First-principles data

interstitial fluorine in amorphous indium zinc oxide (In:Zn = 5:1), total charge -1, fluoride configuration, first shell of F: 3 In at 2.19, 2.25 and 2.34 Å / r²SCAN (remark: a learned potential made the glass) / highest harmonic wavenumber of the defect's atoms, with the host held: 392 cm-1 / Bader charge of that F: -0.80 e
Cl_i in a-InGaZnO4, charge -1, as a chloride ion, with Cl bonded to Zn at 2.42 Å, In at 2.95 Å, In at 2.96 Å / r²SCAN (remark: a learned potential made the glass) / highest harmonic wavenumber of the defect's atoms, with the host held: 247 cm-1 / Bader charge of that Cl: -0.71 e
F on O's site in amorphous Ga-Zn oxide (Ga:Zn = 1:2), charge +1, as a fluoride ion, with F bonded to Zn at 2.06 Å, Zn at 2.06 Å, Zn at 2.10 Å / r²SCAN (remark: a learned potential made the glass) / highest harmonic wavenumber of the defect's atoms, with the host held: 330 cm-1 / Bader charge of that F: -0.79 e
interstitial H2O (molecular or as 2 OH) in a-In-Ga-Zn-O with In:Ga:Zn = 4:2:3, charge 0, as two hydroxyls, with O bonded to Zn at 2.02 Å, In at 2.18 Å, In at 2.43 Å, and O bonded to Zn at 2.01 Å, Zn at 2.07 Å, In at 2.42 Å / r²SCAN (remark: a learned potential made the glass) / highest harmonic wavenumber of the defect's atoms, with the host held: 3348 cm-1 / mean Bader charge of that O: -1.29 e